DFT results

We ran PBEsol on HSE06 geometries on H at an interstitial site adjacent to H at an interstitial site in cubic yttria (space group Ia$\bar{3}$) (charge +1, spin 1/2, about C1 symmetry, nucleus: Y with 6 O at 2.28 to 2.30 Å and 1 H at 2.44 Å, 2.44 Å from the atom with the most spin) (remark: this charge is never the stable one; the isotropic part lacks core polarization) and found that its isotropic ⁸⁹Y hyperfine coupling a is 6.47 MHz and its axial ⁸⁹Y hyperfine coupling b (A∥ = a + 2b) is -0.19 MHz.